Simulation summary

Compound	Symmetry	Case	Functional	Remark	Result
cubic double perovskite UZnBa2O6	-	neutral Zn-on-Ba antisite defect, 30-atom cell	r2SCAN+D3(BJ)-ATM	-	calculated max. energy gap near E_F 1.738 eV; calculated energy gap between occupied and unoccupied states 1.738 eV
Ni2Nb3 (110)	No. 139	6.8 Å film	DFT-PBEsol	-	density of states N(E) averaged over approximately E_F ± 0.2 eV 1.217 states/eV per atom
Ge5SiC	No. 44	In dopant on a Ge site (site 7 of 10), 10% In	DFT-HSE06	doubtful	density of states N(E) averaged over approximately E_F ± 0.4 eV 0.097 states/eV per atom
AlFeMn	No. 129	-	MACE-MPA-0 (machine-learned potential)	-	stiffness matrix element C44 120.0 GPa; Hill-averaged Poisson ratio 0.216; longitudinal acoustic velocity (polycrystalline average) 6.063 km s⁻¹; transverse acoustic velocity v_T in polycrystalline form 3.650 km s⁻¹; θ_D from elastic constants 524.6 K
BaIr8P4	I4/m	-	r2SCAN+SOC	doubtful: it includes the strain energy of another functional's geometry	formation energy per atom -0.56 eV atom⁻¹
Pt6Co5Mo (001)	No. 71	11.3 Å film	DFT-PBEsol	-	density of states N(E) averaged over approximately E_F ± 0.2 eV 1.256 states/eV per atom; spin polarisation near the Fermi level -57.85 %; largest on-site spin moment 1.881 Bohr magnetons
BaInAs	Pnma	-	DFT-HSE06	doubtful: it includes the strain energy of another functional's geometry	formation energy per atom -0.95 eV atom⁻¹
GaAg2Ca3	No. 123	La dopant on a Ca site (next to 8 Ag), 8.33% La	r2SCAN+SOC	doubtful	density of states N(E) averaged over approximately E_F ± 0.4 eV 0.629 states/eV per atom
V6Ni6O19Cl2	No. 1	middle pair	r2SCAN+rVV10	-	cell spin magnetic moment 14 Bohr magnetons; largest on-site spin moment 1.676 Bohr magnetons
Si2C (100)	No. 119	8.1 Å film	DFT (LDA)	-	density of states N(E) averaged over approximately E_F ± 0.2 eV 0.177 states/eV per atom
Al8LaCa3	No. 160	neutral Al vacancy (site 2 of 4), 48-atom cell, from the pure elements	DFT-r2SCAN	-	formation energy 1.49 eV
Mo	-	substitutional Rh impurity, 1 in 32	DFT-PBEsol	-	density of states N(E) averaged over approximately E_F ± 0.4 eV 0.718 states/eV per atom